Relaxed structures from a DFT study of the ligand transfer F* + AlCl(CH3)2 → CH3* + AlFCl(CH3), which hands CH3 to a top Ga atom (originally bonded to 3 F and 2 O; already with 2 CH3 in place of as many F; already 2.8 Å from its original site) on fluorinated β-Ga2O3(010), with 11.6 F per nm²

They can include metastable forms and reference structures, such as a clean host or a free molecule. Learned potentials proposed many of the starting structures, and made any amorphous part.

A slab (AlC4ClF30Ga48H12O56), relaxed in r2SCAN+rVV10 with the first 48 atoms held:
152
Lattice="11.595 0 0 -2.9132 11.8541 0 0 0 27.5" pbc="T T F"
F 0.421 1.846 6.002
F 6.207 1.847 6.006
F 2.45 10.017 6.001
F 8.243 10.016 6
F 1.438 5.93 6.186
F 7.235 5.929 6.186
F 4.337 5.929 6.371
F 10.134 5.93 6.371
Ga 0.072 5.023 7.224
Ga 5.868 5.022 7.224
Ga 2.802 6.839 7.224
Ga 8.6 6.838 7.224
F 1.545 0.019 7.572
F 7.342 0.02 7.572
Ga 1.18 1.976 7.566
Ga 6.975 1.976 7.567
O 1.456 3.825 7.609
F 4.438 3.794 7.647
O 7.253 3.825 7.608
F 10.237 3.793 7.646
O 1.418 8.035 7.608
O 7.216 8.034 7.609
F -1.565 8.067 7.646
F 4.232 8.066 7.645
Ga 1.692 9.885 7.566
Ga 7.489 9.884 7.566
F 1.327 11.842 7.574
F 7.126 11.844 7.573
O 0.003 5.939 8.832
O 2.871 5.923 8.832
O 5.801 5.938 8.832
O 8.669 5.922 8.832
O 2.711 2.022 8.922
O 8.508 2.022 8.923
Ga 2.882 4.02 8.894
Ga 8.68 4.019 8.893
Ga -0.009 7.841 8.893
Ga 5.79 7.84 8.894
O 0.161 9.838 8.921
O 5.959 9.839 8.92
Ga 4.268 1.071 9.055
Ga 10.066 1.071 9.054
O 0.104 1.823 9.086
O 5.9 1.823 9.087
O 2.77 10.037 9.085
O 8.567 10.038 9.085
Ga -1.396 10.79 9.053
Ga 4.402 10.79 9.053
Ga -0.048 4.866 10.339
Ga 5.757 4.853 10.325
Ga 2.9 7.004 10.337
Ga 8.731 6.998 10.34
O 4.156 3.961 10.371
O 9.941 3.989 10.384
O -1.267 7.889 10.4
O 4.521 7.867 10.383
O 1.529 3.857 10.468
O 7.332 3.868 10.465
O 1.342 8.009 10.455
O 7.139 7.998 10.488
Ga 1.511 10.018 10.543
Ga 7.343 9.981 10.543
O 10.057 0.033 10.571
O 4.256 0.082 10.599
Ga 1.34 1.846 10.553
Ga 7.128 1.878 10.569
O -1.415 11.787 10.594
O 4.424 11.82 10.562
Ga 2.962 4.075 11.861
Ga 8.766 4.08 11.91
O 5.841 5.83 11.902
O 0.058 5.875 11.891
O 2.847 5.983 11.892
O 8.658 6.024 11.912
Ga 5.677 7.735 11.895
Ga -0.064 7.8 11.942
O 0.102 1.985 12.023
O 2.741 2.094 12.009
O 8.551 2.08 11.969
O 0.103 9.788 11.95
O 5.864 9.763 11.965
O 2.751 9.895 12.02
Ga 10.102 1.094 12.08
O 5.949 1.954 12.068
O 8.496 9.897 12.116
Ga 4.312 10.82 12.088
Ga 4.333 1.104 12.172
Ga -1.469 10.761 12.153
O 4.189 3.996 13.363
O 10.024 4.027 13.375
Ga 5.832 4.761 13.418
Ga 0.009 4.895 13.442
Ga 8.727 7.052 13.44
O 4.502 7.761 13.425
O 1.321 7.963 13.438
Ga 7.115 9.999 13.441
Ga 1.276 1.912 13.514
O 1.551 3.874 13.546
O 7.449 3.934 13.472
Ga 2.855 6.989 13.451
O -1.271 7.893 13.471
Ga 1.562 9.939 13.498
O 1.418 0.022 13.603
O 4.296 0.015 13.629
O 10.119 0.028 13.592
Ga 7.117 1.887 13.629
O 7.136 7.981 13.574
O 4.355 11.817 13.624
F 5.781 2.349 14.782
Ga 3.052 3.798 14.787
F 2.852 5.798 14.842
F 3.025 9.714 14.842
O 0.258 9.959 14.833
Ga -0.086 11.791 14.835
F -0.143 2.112 14.854
O 8.551 2.086 14.892
Ga 8.884 3.949 14.862
F -0.117 5.944 14.887
F 5.871 5.871 14.874
F 8.582 5.916 14.875
Ga 5.67 7.87 14.896
O 5.956 9.773 14.903
O 2.576 1.911 15.031
Ga -0.144 8.114 15.04
Ga 9.973 1.021 15.164
Ga 4.473 10.807 15.182
F 1.053 7.699 16.252
F 9.636 4.065 16.434
Cl -2.057 8.58 16.369
F 10.35 0.034 16.531
F 5.016 7.757 16.5
F -0.995 11.601 16.542
F 3.326 3.929 16.553
F 4.275 11.735 16.622
H 4.985 1.395 16.733
Ga 2.612 2.1 17.202
H 0.435 3.398 17.18
C 4.333 1.336 17.607
H 1.367 9.812 17.643
H 0.18 1.74 17.76
C 0.851 2.598 17.793
Al -1.192 10.246 17.785
H 4.284 0.307 17.957
H 4.798 1.937 18.391
C 0.573 9.725 18.386
H 7.976 10.736 18.532
H 0.573 8.677 18.697
H 0.904 2.956 18.823
C -2.631 10.716 18.989
H 0.854 10.318 19.263
H -2.464 11.699 19.442
H 8.94 9.997 19.814
